DFT results

| crystal | space group | system | theory | remark | work function [eV] |
|---|---|---|---|---|---|
| PtSnNb2S8 | Pm | two-dimensional crystal, 1 monolayer | rVV10 | - | 5.92 |
| Sc4TiN5 | I4/mmm | (1 1 0) face, film thickness 6.6 Å | HSEsol | doubtful | 2.39 |
| ScZrSnC | P-6m2 | (11-20) face, film thickness 5.0 Å | HSE03 | - | 3.21 |
| In2Al | C2/c | (0 0 1) face, film thickness 11.1 Å | PBEsol | - | 4.01 |
| HfCu2 | I4/mmm | (1 1 0) face, film thickness 9.2 Å | v2-sregTM | - | 4.43 |
| BaCaZn | P4/nmm | (1 1 0) face, film thickness 10.9 Å | BEEF-vdW | - | 2.77 |
| WAgCu | - | film, in (100) orientation,, thickness: approx. 11 Å | r²SCAN | - | 4.36 |
| D019 Ni3In | - | (0001) face, film thickness 10.4 Å | r²SCAN | - | 4.71 |
| Ba2ZnAl | R3m | (11-20) face, film thickness 4.5 Å | HSE06 | - | 2.40 |
| Ba4CaZn | - | film, in (101) orientation,, ca. 8 Å thick, in the ordered crystal's own setting | HSE12 | doubtful: this k-mesh is coarse for a metal | 2.30 |
| CrIr | Cmmm | (1 0 0) face, film thickness 8.6 Å | r²SCAN | doubtful | 4.25 |
| HfPdCu | I4mm | (1 1 0) face, film thickness 9.5 Å | AM05 | - | 3.90 |